Within SCAN, Rb6Tl3As2P (space group C2) (remark: doubtful: it includes the strain energy of another functional's geometry) is found to have an energy of mixing ΔE_mix (reference states: Rb2TlAs and Rb2TlP, both in space group Amm2) of 0.446 meV atom⁻¹.